Task: estimate the r²SCAN+rVV10 result for TiNiPd2 [P4/mmm].
Answer: average DOS within approximately ±0.4 eV of the Fermi level 0.742 states/eV per atom and enthalpy of mixing ΔH_mix from the Pm-3m end members TiNi3 and TiPd3 40.09 meV atom⁻¹

Task: estimate the HSE result for TaCr2 [I41/amd].
Answer: average DOS within approximately ±0.4 eV of the Fermi level 0.611 states/eV per atom

Q: What does HSE12 give for BaCaNiSbO6 [F-43m]?
A: The average DOS within approximately ±0.4 eV of the Fermi level is 0.117 states/eV per atom and the highest Γ-point phonon frequency of the simulation cell is 711.9 cm-1.

Task: estimate the GGA-PBEsol result for LaNi2PN [Cmcm].
Answer: average DOS within approximately ±0.4 eV of the Fermi level 0.661 states/eV per atom, shear modulus (VRH average) 92.34 GPa, isotropic Young's modulus in the Voigt–Reuss–Hill (VRH) scheme 234.9 GPa, highest Γ-point phonon frequency of the simulation cell 522.5 cm-1, Poisson's ratio (Hill) 0.272 and longitudinal acoustic velocity (polycrystalline average) 6.277 km s⁻¹

Q: What does optB88-vdW give for Sc3HfZr2Ni6 [C2/m] (+2% biaxial strain parallel to (001), zero out-of-plane strain)?
A: The average DOS within approximately ±0.4 eV of the Fermi level is 0.904 states/eV per atom.

Q: What does rMS-RPBEl give for TaAu [P4/mmm] (3 + 3 superlattice)?
A: The average DOS within approximately ±0.4 eV of the Fermi level is 0.566 states/eV per atom.

Task: estimate the GAM result for AlGa3P2N2 [I4/mmm].
Answer: average DOS within approximately ±0.4 eV of the Fermi level 0.357 states/eV per atom

Task: estimate the HSE result for Au2In7Sn [P1] (remark: doubtful).
Answer: average DOS within approximately ±0.4 eV of the Fermi level 0.327 states/eV per atom and enthalpy of mixing ΔH_mix from the Ccce end members AuSn4 and AuIn4 -7.162 meV atom⁻¹

Q: What does HSE give for AgCuZn2 [Pmmn] (remark: doubtful: it relaxed to a cell whose proportions differ from the given one's by over 8%)?
A: The average DOS within approximately ±0.4 eV of the Fermi level is 0.216 states/eV per atom and the highest Γ-point phonon frequency of the simulation cell is 194.6 cm-1.

Task: estimate the HSE result for VCo [Cmmm].
Answer: average DOS within approximately ±0.4 eV of the Fermi level 0.854 states/eV per atom and highest Γ-point phonon frequency of the simulation cell 310.6 cm-1

Q: What does vdW-DF-C09 give for Li3CrMo2O6 [C2/m] (remark: not the ground state)?
A: The average DOS within approximately ±0.4 eV of the Fermi level is 0.214 states/eV per atom, the spin polarisation in the vicinity of the Fermi level is -18.53 % and the largest single-site spin moment (m_max) is 1.826 Bohr magnetons.

Q: What does r²SCAN+SOC give for ScIrRhGa [I-4m2]?
A: The average DOS within approximately ±0.4 eV of the Fermi level is 0.228 states/eV per atom.

Q: What does GGA-PBEsol give for Y6Co4NiPd [I4/mmm] (uniaxial ε_[100] = +2.4%, ε_⊥ = 0)?
A: The average DOS within approximately ±0.4 eV of the Fermi level is 0.629 states/eV per atom, the spin polarisation in the vicinity of the Fermi level is -5.54 %, the largest single-site spin moment (m_max) is 0.790 Bohr magnetons, the energy relative to the unstrained structure is 4.492 meV atom⁻¹ and the uniaxial stress (tension positive) is 3.232 GPa.

Task: estimate the OFR2 result for Pt8B3C [P422] (cell parameters taken from Fe8B3C).
Answer: average DOS within approximately ±0.4 eV of the Fermi level 0.352 states/eV per atom

Task: estimate the GGA-PBEsol result for Mo5Sn [P2/m].
Answer: average DOS within approximately ±0.4 eV of the Fermi level 0.839 states/eV per atom and highest Γ-point phonon frequency of the simulation cell 272.0 cm-1

Task: estimate the HSE result for MgYNi2Ga2 [C2/m].
Answer: average DOS within approximately ±0.4 eV of the Fermi level 0.465 states/eV per atom

Task: estimate the TM result for Ti2Ge2O7 [C2/m].
Answer: average DOS within approximately ±0.4 eV of the Fermi level 0.387 states/eV per atom, spin polarisation in the vicinity of the Fermi level 46.29 % and largest single-site spin moment (m_max) 0.727 Bohr magnetons

Task: estimate the r²SCAN result for Re9C2N [P-62m].
Answer: average DOS within approximately ±0.4 eV of the Fermi level 0.400 states/eV per atom, highest Γ-point phonon frequency of the simulation cell 677.5 cm-1 and enthalpy of mixing ΔH_mix from the P-6m2 end members Re3N and Re3C -7.974 meV atom⁻¹

Task: estimate the r²SCAN+SOC result for HfMoZrCN2 [Cmcm].
Answer: average DOS within approximately ±0.4 eV of the Fermi level 0.532 states/eV per atom

Task: estimate the HSE12 result for BaLaZnIn3 [P3m1].
Answer: average DOS within approximately ±0.4 eV of the Fermi level 0.237 states/eV per atom, shear modulus (VRH average) 30.44 GPa, isotropic Young's modulus in the Voigt–Reuss–Hill (VRH) scheme 71.88 GPa, highest Γ-point phonon frequency of the simulation cell 159.3 cm-1, Poisson's ratio (Hill) 0.181 and longitudinal acoustic velocity (polycrystalline average) 3.507 km s⁻¹

Q: What does mBEEF give for NbCo [Pmma]?
A: The average DOS within approximately ±0.4 eV of the Fermi level is 0.962 states/eV per atom.

Q: What does LDA give for TaNb3V4Al4 [Pmm2]?
A: The average DOS within approximately ±0.4 eV of the Fermi level is 0.898 states/eV per atom.

Task: estimate the HSE result for BaCd2Ge2 [Fmmm].
Answer: average DOS within approximately ±0.4 eV of the Fermi level 0.232 states/eV per atom and highest Γ-point phonon frequency of the simulation cell 219.3 cm-1

Q: What does HSE give for Au2MnGeSe4 [I-42m]?
A: The average DOS within approximately ±0.4 eV of the Fermi level is 0.042 states/eV per atom, the spin polarisation in the vicinity of the Fermi level is 58.27 % and the largest single-site spin moment (m_max) is 4.576 Bohr magnetons.

Task: estimate the rVV10 result for WTiSe3Te [P3m1].
Answer: average DOS within approximately ±0.4 eV of the Fermi level 0.436 states/eV per atom

Q: What does r²SCAN+SOC give for La2PBr2 [C2/m]?
A: The average DOS within approximately ±0.4 eV of the Fermi level is 0.317 states/eV per atom.

Q: What does r²SCAN+SOC give for Ta2NbRu [P4/mmm]?
A: The average DOS within approximately ±0.4 eV of the Fermi level is 0.530 states/eV per atom.

Q: What does r²SCAN give for Ca3TaO4 [P2/c]?
A: The average DOS within approximately ±0.4 eV of the Fermi level is 0.140 states/eV per atom.

Q: What does GGA-PBEsol give for Mg2Ru2O8ClF [Cm]?
A: The average DOS within approximately ±0.4 eV of the Fermi level is 0.502 states/eV per atom, the spin polarisation in the vicinity of the Fermi level is 40.89 %, the highest Γ-point phonon frequency of the simulation cell is 922.8 cm-1 and the largest single-site spin moment (m_max) is 0.405 Bohr magnetons.

Q: What does r²SCAN give for Mn2FeCoAl8 [I4/mmm]?
A: The average DOS within approximately ±0.4 eV of the Fermi level is 0.299 states/eV per atom, the spin polarisation in the vicinity of the Fermi level is -17.10 % and the largest single-site spin moment (m_max) is 2.887 Bohr magnetons.

Task: estimate the LDA result for Ta2NbW3 [P4/mmm].
Answer: average DOS within approximately ±0.4 eV of the Fermi level 0.735 states/eV per atom

Q: What does HSE give for V3Mo3Al2C4 [P-3m1]?
A: The average DOS within approximately ±0.4 eV of the Fermi level is 0.494 states/eV per atom.